Computed values

low quartz (silicon dioxide), point defect Te_O, charge +1, spin 1/2, about C1 symmetry, nucleus: O with 2 Si at 1.63 Å, 3.11 Å from the atom with the most spin by hybrid DFT (HSE06) -> smallest-magnitude principal value of the ¹⁷O hyperfine tensor -22.6 MHz, ¹⁷O A-tensor eigenvalue of intermediate magnitude -22.7 MHz, largest-magnitude principal value of the ¹⁷O hyperfine tensor -38.0 MHz, core-polarization contribution to the ¹⁷O isotropic hyperfine coupling constant 3.65 MHz